First-principles data

amorphous gallium-zinc oxide (5:1 Ga:Zn), H atom (neighbours Ga at 1.68 Å (which has 2 O), Ga at 1.74 Å (4 O); nearest O at 2.52 and 2.67 Å) at an O vacancy holding one H (charge 0; as H on metal; the missing O was bonded to 3 Ga; nearest metals Ga at 1.6 Å, Ga at 1.8 Å, Ga at 2.3 Å, Ga at 3.4 Å and Ga at 3.5 Å)
functional: HSE06 on r2SCAN geometries
remark: a learned potential made the glass; this form is never the stable one in HSE06
s-orbital spin population in the atom's PAW sphere: 0.035 electrons

N vacancy near the Si3N4/polar-GaN interfaces, 3.4 Å into the amorphous Si3N4 from interface 1, the Ga face, (0001), of GaN against Si3N4, total charge +2, reaction: H in the N vacancy → the vacancy + H on a nearby anion
functional: HSE06 + transition-state theory with a kT/h prefactor
remark: one path at one site in one model; the reactants have a lower arrangement; not checked against measurements
log10 k_f (k_f in s⁻¹, ZPE-corrected) at 125 °C: -5.6
log10 k_f (k_f in s⁻¹, ZPE-corrected) at 400 °C: 2.2

gaseous Ge(allyl)2
functional: ωB97M-V//PBE0-D3(BJ)
electronic ground-state spin multiplicity: 1

phosphosilicate glass with one P to eight Si (modelled as Si32P4O74), reaction P=O + NH3 → P(NH2)-OH of one molecule with one P=O bond, mean over 3 typical bonds
functional: rev-vdW-DF2 on r2SCAN+rVV10 geometries
remark: the same calculation in r2SCAN+rVV10 missed its lab check on reaction energies; the glass is a bond-switching model
ΔE_r with respect to the isolated gas molecule and the empty glass host (exothermic if < 0): 0.56 eV

Ir3ScB (space group Pm-3m), r2SCAN structure
functional: HSE06 + Boltzmann transport with a constant mean free path
remark: the same calculation in r2SCAN missed its lab check
ordinary Hall coefficient for ω_cτ ≪ 1 at 295 K (R_H < 0 for electrons): -0.136 ×10⁻¹⁰ m³/C

Pd2Si (space group P-62m), freestanding 0.56-nm-diameter nanowire oriented along the [0001] direction, 6 atoms per repeat, as Pd4Si2
functional: r2SCAN
remark: not checked against measurements; partly reconstructed from the ideal cut
energy ΔE above the bulk crystalline phase (T = 0 K): 1.086 eV atom⁻¹
excess energy per unit nominal surface area at 0 K: 1.71 J m-2

reaction HCl* → Cl* + H* on Al-terminated θ-CuAl2(001) precovered with 5.5 Cl per nm², 1.46 nm² cell
functional: r2SCAN+rVV10//rev-vdW-DF2
remark: not checked against measurements; an adsorbed state may be short-lived
reaction energy relative to isolated adsorbed species, without coadsorbate interactions: -0.94 eV

W atom inserted into amorphous Ti38B25N37, relaxed from the largest voids, mean over sites
functional: RPBE on r2SCAN geometries
remark: the same calculation in r2SCAN missed its lab check; a learned potential made the glass; the glass settled further at some sites; single hops understate the barrier to diffusion
lowest hopping barrier (single jump): 2.33 eV
formation energy of the saddle-point configuration of the lowest-barrier hop, with μ_W = E(bulk W): 3.27 eV

α-cristobalite SiO2(101) with 4.9 single silanols per nm², band of the O-H stretch of hydrogen-bonded OH bonded to Si (the lower in wavenumber of 2 such; one mode per cell) at the reacting site after the step O-H* + HfCp(NMe2)3 → O-Hf(C5H5)(NMe2)2* + HNMe2, 1.6 nm² cell
functional: PBEsol
remark: the product may have lower forms
mean length of the bonds involved in the stretch: 1.117 Å

WSi2 (space group I4/mmm), W-site Co at a (110) planar stacking fault (SF), with a shift of 1/4[1-11]
functional: RPBE on r2SCAN geometries
remark: not checked against measurements; the guest's magnetic state differs between sites
segregation energy at the site closest to the fault plane (negative = bound): 0.071 eV
E_seg at the most stable site near the fault, negative for binding: -0.318 eV

SrRuO3/t-PbTiO3 (P4mm)/SrRuO3 (001) junction with SrO-terminated electrodes at zero bias (short circuit), 17 cation planes thick, ending in TiO2, at -3% biaxial strain, cubic perovskite SrRuO3 strained to fit the film, abrupt single-domain model
functional: r2SCAN+rVV10
remark: not checked against measurements; sensitive to spin; carriers spilled into the film in r2SCAN+rVV10, so barriers and fields reflect a pinned band edge, not the interface
D-field in the middle of the film: 88.7 μC/cm2

reaction HCOOH* → HCO* + OH* on Ru(0001) precovered with 1.3 PhEt per nm², 1.59 nm² cell, PhEt: ethylbenzene
functional: rev-vdW-DF2
remark: this method missed its lab check on clean surfaces' barriers
forward barrier E_a,fwd, referenced to the adsorbed reactant: 0.18 eV